- Hf2ZrTiN2(010) surface in Amm2, film thickness 3.7 Å: PBEsol+DMFT calculated band gap 0.0 eV
- HfTa2Nb2(10-10) surface in R-3m, film thickness 10.9 Å: r2SCAN+SOC calculated band gap 0.0 eV
- Mn4Fe2Pd2Co3Ni in I4mm: r2SCAN+rVV10 calculated band gap 0.0 eV
- W2OsTe4 in P-1: CAM-B3LYP (remark: doubtful: the step to a band edge, which was taken from another method's bands, may not hold here) calculated band gap 3.1 eV